First-principles data

[revM11] rhombohedral CdPb3S2Se2 (R3m): computed band-gap energy = 5.80 eV
[r2SCAN] cubic IrKCs2H6 (Fm-3m) (remark: doubtful): directionally averaged hole effective mass (harmonic mean) = 8.027 mₑ